monoclinic SnPtS3Se (Cm) / LDA / calculated largest gap near E_F 1.025 eV / calculated electronic gap between occupied and empty levels 1.025 eV
tetragonal NiCu3 (P4/mmm), (110) slab, 5.3 Å film / r²SCAN / WF 4.78 eV
tetragonal Ca6Cu2N4SO (I4/mmm) / LDA (remark: doubtful: it includes the strain energy of another functional's geometry) / enthalpy of formation -1.30 eV per atom
tetragonal FeCo4Ni4 (I4/mmm), (001) slab, 6.9 Å film / rev-vdW-DF2 / calculated energy band gap 0.00 eV